Task: estimate the SCAN+rVV10 result for scandium iodide (ScI3) (P63/m) (started as P63) (remark: doubtful: it includes the strain energy of another functional's geometry).
Answer: E − E(P63/m) 0.01 meV per atom